First-principles data

crystal  system  theory  remark  maximum depth d_max of Ar below the topmost host atom (negative above it) [Å]
rearranged form of amorphous Si3N4 with F and NH  one impact of a neutral 35 eV Ar atom, incident along the normal, aimed at a point 0.1 Å from the middle of the widest gap between the top atoms, on a line that passes 0.24 Å from H 1.7 Å below the top and 0.37 Å from N 2.5 Å below the top, slab at 0 K  r²SCAN molecular dynamics  the slab is thin for this impact; one trajectory, not a mean; a learned potential made the glass  3.07